Calculated properties

| Formula | Symmetry | Case | Method | Remark | Result | expt. |
|---|---|---|---|---|---|---|
| RaBaCe2As4 | Imma | temperature: 300 | r2SCAN+rVV10 | - | largest principal value of the r2SCAN BTE lattice thermal conductivity tensor at 300 K 4.21 W m⁻¹ K⁻¹; lattice contribution to the thermal conductivity at 300 K (directional average, single isotope per element, r2SCAN + BTE) 4.06 W m⁻¹ K⁻¹; r2SCAN BTE 4ph share of heat-carrying phonon scattering at T = 300 K 5.8 %; thermal-conductivity-weighted median phonon mean free path at 300 K from r2SCAN BTE calculations 37.1 nm; lattice contribution to the thermal conductivity along a at 300 K (Boltzmann transport, r2SCAN functional) 4.04 W m⁻¹ K⁻¹; b-axis lattice thermal conductivity at 300 K from the Boltzmann transport equation with r2SCAN 4.21 W m⁻¹ K⁻¹ | - |
| Sn2TeSe | Pmc21 | temperature: 300 | r2SCAN+rVV10 | - | largest principal value of the r2SCAN BTE lattice thermal conductivity tensor at 300 K 1.77 W m⁻¹ K⁻¹; lattice contribution to the thermal conductivity at 300 K (directional average, single isotope per element, r2SCAN + BTE) 1.14 W m⁻¹ K⁻¹; r2SCAN BTE 4ph share of heat-carrying phonon scattering at T = 300 K 17.6 %; thermal-conductivity-weighted median phonon mean free path at 300 K from r2SCAN BTE calculations 9.8 nm; lattice contribution to the thermal conductivity along a at 300 K (Boltzmann transport, r2SCAN functional) 1.77 W m⁻¹ K⁻¹; b-axis lattice thermal conductivity at 300 K from the Boltzmann transport equation with r2SCAN 0.92 W m⁻¹ K⁻¹ | - |
| Ag1 Al1 Mg2 S4 | I-42m | - | r2SCAN | - | largest principal value of the r2SCAN BTE lattice thermal conductivity tensor at 300 K 3.82 W m⁻¹ K⁻¹ | - |
| barium metasilicate | P63/mmc | temperature: 300 | r2SCAN | - | largest principal value of the r2SCAN BTE lattice thermal conductivity tensor at 300 K 45.67 W m⁻¹ K⁻¹; lattice contribution to the thermal conductivity at 300 K (directional average, single isotope per element, r2SCAN + BTE) 18.07 W m⁻¹ K⁻¹; r2SCAN BTE 4ph share of heat-carrying phonon scattering at T = 300 K 9.4 %; thermal-conductivity-weighted median phonon mean free path at 300 K from r2SCAN BTE calculations 37.3 nm; lattice contribution to the thermal conductivity along a at 300 K (Boltzmann transport, r2SCAN functional) 4.00 W m⁻¹ K⁻¹; b-axis lattice thermal conductivity at 300 K from the Boltzmann transport equation with r2SCAN 4.00 W m⁻¹ K⁻¹ | - |
| BP | P63mc | temperature: 300 | r2SCAN | - | largest principal value of the r2SCAN BTE lattice thermal conductivity tensor at 300 K 389.95 W m⁻¹ K⁻¹; lattice contribution to the thermal conductivity at 300 K (directional average, single isotope per element, r2SCAN + BTE) 372.26 W m⁻¹ K⁻¹; r2SCAN BTE 4ph share of heat-carrying phonon scattering at T = 300 K 1.7 %; thermal-conductivity-weighted median phonon mean free path at 300 K from r2SCAN BTE calculations 667.8 nm; lattice contribution to the thermal conductivity along a at 300 K (Boltzmann transport, r2SCAN functional) 389.95 W m⁻¹ K⁻¹; b-axis lattice thermal conductivity at 300 K from the Boltzmann transport equation with r2SCAN 389.95 W m⁻¹ K⁻¹ | BP (zincblende, F-43m): thermal conductivity 4.6 W/(cm K), or 460 W/(m K) |
| Ag2 Al1 In1 O4 | P-3m1 | - | r2SCAN | - | largest principal value of the r2SCAN BTE lattice thermal conductivity tensor at 300 K 18.01 W m⁻¹ K⁻¹; r2SCAN lattice thermal conductivity for 50 nm grains normalized to the bulk value at 300 K 53 % | - |
| Ga2 Se5 | I4/m | temperature: 300 | r2SCAN | - | largest principal value of the r2SCAN BTE lattice thermal conductivity tensor at 300 K 4.23 W m⁻¹ K⁻¹; lattice contribution to the thermal conductivity at 300 K (directional average, single isotope per element, r2SCAN + BTE) 2.99 W m⁻¹ K⁻¹; r2SCAN BTE 4ph share of heat-carrying phonon scattering at T = 300 K 11.9 %; thermal-conductivity-weighted median phonon mean free path at 300 K from r2SCAN BTE calculations 53.6 nm; lattice contribution to the thermal conductivity along a at 300 K (Boltzmann transport, r2SCAN functional) 2.32 W m⁻¹ K⁻¹; b-axis lattice thermal conductivity at 300 K from the Boltzmann transport equation with r2SCAN 2.32 W m⁻¹ K⁻¹ | - |
| BeGeN2 | Pmc21 | - | r2SCAN | - | largest principal value of the r2SCAN BTE lattice thermal conductivity tensor at 300 K 127.39 W m⁻¹ K⁻¹ | - |
| CsRb2InAs2 | Ibam | temperature: 300 | r2SCAN+rVV10 | - | largest principal value of the r2SCAN BTE lattice thermal conductivity tensor at 300 K 0.64 W m⁻¹ K⁻¹; lattice contribution to the thermal conductivity at 300 K (directional average, single isotope per element, r2SCAN + BTE) 0.49 W m⁻¹ K⁻¹; r2SCAN BTE 4ph share of heat-carrying phonon scattering at T = 300 K 17.0 %; thermal-conductivity-weighted median phonon mean free path at 300 K from r2SCAN BTE calculations 4.2 nm; lattice contribution to the thermal conductivity along a at 300 K (Boltzmann transport, r2SCAN functional) 0.47 W m⁻¹ K⁻¹; b-axis lattice thermal conductivity at 300 K from the Boltzmann transport equation with r2SCAN 0.37 W m⁻¹ K⁻¹ | - |
| Cs2 Ga1 In1 Te4 | C2/c | temperature: 300 | r2SCAN+rVV10 | - | largest principal value of the r2SCAN BTE lattice thermal conductivity tensor at 300 K 0.32 W m⁻¹ K⁻¹; lattice contribution to the thermal conductivity at 300 K (directional average, single isotope per element, r2SCAN + BTE) 0.27 W m⁻¹ K⁻¹; r2SCAN BTE 4ph share of heat-carrying phonon scattering at T = 300 K 23.3 %; thermal-conductivity-weighted median phonon mean free path at 300 K from r2SCAN BTE calculations 10.7 nm; lattice contribution to the thermal conductivity along a at 300 K (Boltzmann transport, r2SCAN functional) 0.30 W m⁻¹ K⁻¹; b-axis lattice thermal conductivity at 300 K from the Boltzmann transport equation with r2SCAN 0.32 W m⁻¹ K⁻¹ | - |
| Bi1 Nb3 Ni1 O13 Pb3 | Cc | temperature: 300 | r2SCAN | without scattering by spins | largest principal value of the r2SCAN BTE lattice thermal conductivity tensor at 300 K 1.02 W m⁻¹ K⁻¹; lattice contribution to the thermal conductivity at 300 K (directional average, single isotope per element, r2SCAN + BTE) 0.94 W m⁻¹ K⁻¹; lattice contribution to the thermal conductivity along a at 300 K (Boltzmann transport, r2SCAN functional) 0.90 W m⁻¹ K⁻¹; b-axis lattice thermal conductivity at 300 K from the Boltzmann transport equation with r2SCAN 0.89 W m⁻¹ K⁻¹; κL along c at 300 K (r2SCAN-BTE) 1.01 W m⁻¹ K⁻¹ | - |
| Cd1 In2 P4 Sn1 | I-42m | temperature: 300 | r2SCAN+rVV10 | - | largest principal value of the r2SCAN BTE lattice thermal conductivity tensor at 300 K 26.59 W m⁻¹ K⁻¹; lattice contribution to the thermal conductivity at 300 K (directional average, single isotope per element, r2SCAN + BTE) 27.52 W m⁻¹ K⁻¹; r2SCAN+rVV10 four-phonon scattering fraction for heat-carrying modes at 300 K 19 %; thermal-conductivity-weighted median phonon mean free path at 300 K from r2SCAN BTE calculations 464.1 nm; lattice contribution to the thermal conductivity along a at 300 K (Boltzmann transport, r2SCAN functional) 26.59 W m⁻¹ K⁻¹; b-axis lattice thermal conductivity at 300 K from the Boltzmann transport equation with r2SCAN 26.59 W m⁻¹ K⁻¹ | - |